Compound  Symmetry  Case  Method  Result
P2Te3  Pnma, no. 62  -  PBE+D3(BJ)  longest distance from Te to its first shell of neighbours 3.047 Å
ordered PbS0.5Se0.25Te0.25  Pmm2, no. 25  at 1 GPa  rev-vdW-DF2  longest distance from Te to its first shell of neighbours 3.090 Å; change in volume -2.786 %
FeCoSeTe  Pmm2, no. 25  -  rev-vdW-DF2  longest distance from Te to its first shell of neighbours 2.472 Å
Ge3Sb2Se3Te3  C2/m, no. 12  +1.6% biaxial strain in the (001) plane  PBEsol  longest distance from Te to its first shell of neighbours 3.037 Å; strain normal to the (001) plane -1.107 %
Cd2Sn2S3Te  Pmmm  at 2 GPa  PBE  longest distance from Te to its first shell of neighbours 2.983 Å; change in volume -3.335 %
Mg6SeTe5  Cmmm, no. 65  +2.4% biaxial strain in the (001) plane  r2SCAN  longest distance from Te to its first shell of neighbours 3.343 Å; strain normal to the (001) plane -1.381 %
Cd3TeS2  Cmc21, no. 36  +1.2% uniaxial strain along [100]  r2SCAN  longest distance from Te to its first shell of neighbours 2.832 Å; mean transverse strain -0.434 %
RuSTe  Cm, no. 8  +1% biaxial strain in the (001) plane  PBEsol  longest distance from Te to its first shell of neighbours 2.866 Å; strain normal to the (001) plane -1.015 %
WSeTe  Pm  +2% biaxial strain in the (001) plane  PBE+D3(BJ)  longest distance from Te to its first shell of neighbours 2.822 Å; strain normal to the (001) plane -2.887 %
ordered HfSnS3.5Te0.5  Cm, no. 8  at 6 GPa  r2SCAN  longest distance from Te to its first shell of neighbours 2.883 Å; change in volume -10.63 %
TaW3Se5Te3  Pm, no. 6  +0.75% uniaxial strain along [100]  PBE+D3(BJ)  longest distance from Te to its first shell of neighbours 2.781 Å; mean transverse strain -0.125 %
SnGeSeTe  Pm  +1.6% uniaxial strain along [010]  rev-vdW-DF2  longest distance from Te to its first shell of neighbours 3.519 Å; mean transverse strain -0.581 %